amorphous InGaZnO4 generated with a cooling rate of 270 K/ps, O atom (neighbours Ga at 1.89 Å (which has 5 O), Ga at 1.92 Å (4 O), Zn at 1.93 Å (4 O); 3.53 Å from the defect) at interstitial H (charge -1; as H on metal; nearest metals Ga at 1.7 Å, Zn at 1.8 Å, Zn at 2.6 Å, In at 3.0 Å and Ga at 3.1 Å) by r²SCAN (remark: such values missed their lab check; a learned potential made the glass; usually not the lowest form at this charge) → C_Q(¹⁷O) 5.46 MHz, EFG tensor asymmetry 0.33